Simulation summary

r2SCAN+rVV10 + transition-state theory with a kT/h prefactor run on near-interface Si dangling-bond defect backed by one Si and two O in SiO₂ on Si(110), 1.4 Å into the amorphous SiO2 from interface 1, total charge 0, reaction: Si-F + H2O → Si-OH + HF (remark: one path at one site in one model; a route with other bond changes is lower; not checked against measurements) finished: log10 of the zero-point-corrected forward rate per second (at 125 °C) = -8.2, log10 of the zero-point-corrected forward rate per second (at 400 °C) = 0.6